First-principles data

Within DD-r2SCANH with spin-orbit coupling, orthorhombic Cs<sub>3</sub>KRe<sub>2</sub>N<sub>6</sub> (space group Cmc2<sub>1</sub>) is found to have a DD-r2SCANH minimum direct gap minus fundamental gap of 0.05 eV.
Within r2SCAN+rVV10, rhombohedral ZnIn<sub>3</sub>As<sub>3</sub>Te (space group R3m) is found to have an E<sub>hull</sub> (compound itself excluded from the hull) of 30 meV atom⁻¹.
hexagonal Nb<sub>4</sub>CP<sub>3</sub> (space group P6<sub>3</sub>/mmc) was studied in GGA-PBEsol, where its formation energy from the elements equals -0.99 eV per atom.
WMn3B4 (space group Pm) was studied in r²SCAN, where its theoretical density equals 8.98 g/cm^3, its E<sub>hull</sub> (compound itself excluded from the hull) equals 16 meV atom⁻¹, its E<sub>coh</sub> equals 5.74 eV per atom and its total DOS at the Fermi energy equals 0.23 per eV per atom.
Within HSE, monoclinic MgGa<sub>6</sub>Al<sub>5</sub>Nb<sub>3</sub>O<sub>24</sub> (space group Cm) is found to have a theoretical E<sub>gap</sub> of 2.10 eV.
monoclinic CaWON<sub>2</sub> (space group P2<sub>1</sub>) was studied in r²SCAN, where its theoretical E<sub>gap</sub> equals 1.25 eV.
orthorhombic HfTi<sub>2</sub>TaN<sub>4</sub> (space group Cmcm) was studied in r²SCAN, where its net spin moment equals 0.00 Bohr magnetons per atom.
W2RhPt3 (space group Cm) was studied in r²SCAN, where its cell volume per atom equals 14.9 Å3/atom.
Within r2SCAN+U, orthorhombic Cs<sub>2</sub>Li<sub>3</sub>VO<sub>4</sub> (space group Ibam) is found to have a theoretical E<sub>gap</sub> of 1.64 eV.
Within HSE, tetragonal CaPb<sub>4</sub>Se<sub>5</sub> (space group P4/nmm) is found to have a theoretical direct gap E<sub>g</sub>^dir of 1.00 eV.
Within HSE, monoclinic CdZnInSbTe<sub>2</sub> (space group Cc) is found to have a theoretical E<sub>gap</sub> of 1.31 eV.
Within Boltzmann equation in r2SCAN+U, with K's mass set to 14.5, orthorhombic KCuO<sub>2</sub> (space group Cmcm) (temperature: 300, mass of: K, mass: 14.5) is found to have a relative coherence contribution to the lattice thermal conductivity at 300 K (BTE, r2SCAN+U, mass of one element modified) of 3.89 %, a four-phonon scattering fraction for heat-carrying phonons at 300 K (BTE, r2SCAN+U, one element's mass changed) of 15.8 %, a κ-weighted median phonon MFP at 300 K with mass substitution on one element (Boltzmann transport, r2SCAN with Hubbard U) of 14.1 nm, a κ<sub>L</sub> along a at 300 K (r2SCAN+U BTE, one element's mass changed) of 2.47 W/m-K, a κ<sub>lat</sub>,b(300 K) from r²SCAN+U BTE calculations with the mass of one atomic species changed of 3.82 W/m-K and a κ<sub>L</sub> along c at 300 K (r2SCAN+U BTE, modified mass for one element) of 16.20 W/m-K.
In the lab, ZnO (P63mc) shows a cohesive energy of 174 kcal/mol (four-coordinate structure). In the lab, ZnO (zincite, P63mc) shows a density of 5.61 g/cm³. B3 ZnO was studied in r²SCAN, where its theoretical density equals 5.70 g/cm^3, its E<sub>hull</sub> (compound itself excluded from the hull) equals 9 meV atom⁻¹ and its E<sub>coh</sub> equals 3.76 eV per atom.
Ni4Al3Si5 (space group P-43m) was studied in r²SCAN, where its width of the transparency window above the lowest plasmon equals 0.00 eV, its hyperbolic bandwidth equals 0.00 eV, its chroma in the L*a*b* color space equals 21, its color coordinate L* equals 62, its color coordinate a* equals -4 and its b* component in CIE L*a*b* color space equals -20.
Sn5Bi6 (space group R-3m) (start: r²SCAN) was studied in G₀W₀@r2SCAN, where its hot-electron lifetime at 2 eV (G0W0) equals 8.6 fs, its electron IMFP at 2 eV (G0W0) equals 12.0 nm, its G0W0 hole lifetime at 2 eV equals 6.8 fs, its hole IMFP at 2 eV (G0W0) equals 6.6 nm and its electron IMFP at 5 eV (G0W0) equals 2.9 nm.
The (21-30) surface of ScAlO3 (space group P63/mmc) was studied in r²SCAN, where its surface energy σ equals 1.41 J/m2.
tetragonal Cd<sub>3</sub>ZnTe<sub>4</sub> (space group I-42m) was studied in PBEsol, with the gap widened to HSE06's, where its ε<sub>∞</sub> (scissor-corrected to the HSE06 gap) equals 7.3 and its static permittivity ε<sub>s</sub> (HSE06-corrected band gap) equals 9.8.
triclinic Ni<sub>9</sub>O<sub>14</sub> (space group P-1) was studied in r2SCAN+U, where its Λ<sub>50</sub> (r2SCAN+U phonon BTE, 300 K) equals 85.4 nm and its four-phonon contribution to the total scattering rate of heat-carrying phonons at 300 K (BTE, r2SCAN+U) equals 3.2 %.
Within HSE, orthorhombic BaZn(O<sub>2</sub>)<sub>2</sub> (space group F222) (remark: without LO-TO splitting) is found to have a highest Γ-point phonon frequency of 951 cm⁻¹.
Within phonons alone in PBEsol, at 300 K, monoclinic Na<sub>4</sub>Pd<sub>2</sub>O (space group C2/c) is found to have an electron MFP at 300 K of 25.1 nm.
Within r²SCAN, rhombohedral HfNb<sub>5</sub>Mo<sub>4</sub> (space group R-3m) is found to have a formation energy from the elements of -0.11 eV per atom.
AgCu2TaS4 (space group P-42m) was studied in Meep, on r2SCAN+rVV10 with the gap of HSE06, where its wire-grid polarisation extinction ratio for 193 nm light equals 22.3 dB and its WGP transmittance at 193 nm equals 35 %.
rhombohedral Ac<sub>4</sub>AsS<sub>3</sub> (space group R-3m) was studied in r²SCAN, where its K<sub>0</sub> equals 73 GPa.
Within r²SCAN, hexagonal Ni<sub>3</sub>ZnGa<sub>2</sub> (space group P6/mmm) is found to have a cell volume per atom of 13.9 Å3/atom.
orthorhombic PbW<sub>2</sub>Re<sub>2</sub>O<sub>12</sub> (space group Fmmm) was studied in r²SCAN, where its K<sub>0</sub> equals 235 GPa.
hexagonal TiO (space group P-62m) was studied in r2SCAN+U, where its K<sub>0</sub> equals 191 GPa.
Within r²SCAN, PbDyBi3Si3O13 (space group P63) is found to have a formation energy from the elements of -2.40 eV per atom.
Within r2SCANh, half-Heusler LaAuPb is found to have a formation energy from the elements of -0.93 eV per atom.
Within r²SCAN, orthorhombic SrWSiN<sub>4</sub> (space group Pca2<sub>1</sub>) is found to have a net spin moment of 0.00 Bohr magnetons per atom.
Within r²SCAN, the (111) surface of La3Ni3Si7 (space group Amm2) (no spin) is found to have a surface energy σ of 1.34 J/m2.
Within r2SCAN+U, WMo(BO3)2 (space group R-3) (temperature: 300, grain: 20) (remark: without scattering by spins) is found to have a lattice thermal conductivity along the most conductive direction at 300 K (BTE, r2SCAN+U) of 31.89 W/m-K, an orientation-averaged κ<sub>ph</sub> at 300 K with all elements monoisotopic (Boltzmann transport, r2SCAN with a Hubbard U correction) of 30.84 W/m-K, a r2SCAN+U phonon thermal conductivity in the a direction at 300 K from Boltzmann transport theory of 31.89 W/m-K, a b-axis lattice thermal conductivity κ<sub>l</sub> at T = 300 K from Boltzmann transport theory at the r²SCAN+U level of 31.89 W/m-K and a κ<sub>L</sub> along c at 300 K (r2SCAN+U, phonon BTE) of 25.39 W/m-K.
Within Boltzmann equation in the hybrid HSE06, orthorhombic TiGeO<sub>4</sub> (space group Cmmm) (temperature: 300) is found to have a Tr(κ<sub>ph</sub>)/3 at 300 K at the HSE06 level of 18.8 W/m-K, a HSE06-BTE phonon thermal conductivity at 300 K, minimised over all directions of 13.41 W/m-K, a ratio of maximum to minimum directional lattice thermal conductivity at 300 K from the Boltzmann transport equation with HSE06 of 2.03, a mean ratio of phonon linewidth to phonon frequency at 300 K from the Boltzmann equation with HSE06 force constants of 2.43 % and an off-diagonal share of the lattice thermal conductivity at 300 K in an HSE06 BTE calculation of 2.62 %.